Calculated properties

- bilayer WSSe along the AbA BcB → AbA CaC sliding path (bottom layer Se-W-S, top layer S-W-Se, read upward), -4% in-plane biaxial strain, sites labeled bottom to top, uppercase for anions and lowercase for cations: DFT (LDA) (remark: not checked against measurements) 2D elastic stiffness c$_{11}$ (single layer) 199.5 N/m, 2D elastic stiffness c$_{12}$ (single layer) 35.3 N/m